Computed values

* tetragonal tantalum nitride (Ta4N3) (No. 139): RPBE on rescaled r2SCAN geometries energy of formation -0.8 eV per atom